Computed values

Q: What does r2SCAN meta-GGA give for orthorhombic Fe4Co3PtNi2 (space group Amm2, No. 38) (remark: doubtful: it includes the strain energy of another functional's geometry)?
A: The ΔE_f is -0.1 eV/atom.

Task: estimate the HSE06 hybrid DFT result for a Ta_Y center in hexagonal Y2Pt3Cu (space group P6_3/mmc, No. 194) (1/12 substitution).
Answer: substitutional energy 2.9 eV

Q: What does HISS give for a (111) slab of CmPd3 (slab thickness of about 7 Å) (remark: not the ground state)?
A: The work function Φ is 3.9 eV.

Task: estimate the DFT-LDA result for the (100) surface plane of tetragonal HfGeO4 (space group P-42_1m, No. 113) (film thickness 4.6 Å).
Answer: electron affinity 5.2 eV

Task: estimate the r2SCAN meta-GGA result for a Sb_V^0 center in tetragonal NbVGe2Sb2 (space group P4mm, No. 99) (24-atom host supercell).
Answer: electronic density of states near the Fermi level (within about 0.4 eV) 0.406 states/eV per atom

Task: estimate the PET-OMAD-S (machine-learned potential) result for Cd5HgS3Te2Se (space group Cm).
Answer: transverse acoustic velocity v_T in polycrystalline form 1.607 km s⁻¹ and θ_D^el 176.8 K

Q: What does HSE06 hybrid DFT give for tetragonal Ba2InO3Br (space group P4/nmm, No. 129)?
A: The unit-cell parameter a is 4.249 angstrom, the cell parameter along the c axis is 15.75 angstrom, the crystallographic density D_x is 6.042 g/cm³, the avg. NN distance r_NN is 2.430 angstrom and the shortest interatomic distance is 2.079 angstrom.

Q: What does HSE06+D3(BJ) give for a Zr_Hf center (site 2 of 4) in trigonal ordered HfS0.75SeTe0.25 (space group P3m1, No. 156) (1/12 substitution)?
A: The substitutional energy is 0.0 eV.